{"compound": "ordered K₀.₅Na₀.₅NbO₃", "space_group": "R3m, no. 160", "method": "HSE03", "calculated E_g^dir [eV]": 3.648}